r²SCAN run on cubic La6Mg2CoRu (No. 225) finished: net moment = 0.00 μB per atom
r²SCAN run on Ti2V3Mo4 (P-3m1) finished: net moment = 0.00 μB per atom
r2SCAN+U run on Mg6CrVO8 (P4/mmm) finished: net moment = 0.00 μB per atom
r2SCAN+U run on trigonal CoRuAsO6 (No. 163) finished: net moment = 0.00 μB per atom
r²SCAN run on tetragonal La3Ge2 (No. 127) finished: net moment = 0.16 μB per atom
r²SCAN run on hexagonal Sc10Al3Sb3 (No. 189) finished: net moment = 0.05 μB per atom
r²SCAN run on monoclinic Ag2TaV2Se6 (No. 12) finished: net moment = 0.00 μB per atom
r2SCAN+U run on orthorhombic CuSeO4 (No. 20) finished: net moment = 0.17 μB per atom
r2SCAN+rVV10 run on rhombohedral RbNpSeS (No. 160) finished: net moment = 1.00 μB per atom
r²SCAN run on tetragonal MgTa4Ru5 (No. 123) finished: net moment = 0.10 μB per atom
r2SCAN+U run on monoclinic Ag2Mn3O8 (No. 12) finished: net moment = 0.54 μB per atom
r²SCAN run on orthorhombic Mn2Pd3In (No. 65) finished: net moment = 0.00 μB per atom